First-principles data

1. clean (110) surface of tungsten, reaction HfCl4 → HfCl3* + Cl* at a full inhibitor layer of butanethiol (bound by BuSH → C4H9* + S* + ½ H2; 2.7 per nm²), 1.48 nm² cell: r²SCAN+rVV10 (remark: the inhibitors move aside, over an unknown barrier) partial charge of the reacting W atom at the transition state from Bader analysis 0.28 e, partial charge of the reacting Hf atom at the transition state from Bader analysis 2.34 e, partial charge of the reacting Cl atom at the transition state from Bader analysis -0.63 e